First-principles data

According to PBEsol+DMFT, SnTi$_{8}$ (I4/mmm, #139) has a largest long-lived d-shell local moment in the paramagnetic state of 0.208 Bohr magnetons, a largest instantaneous d-electron local moment of 1.687 Bohr magnetons and a ratio of the quasiparticle effective mass to the band mass of 1.232.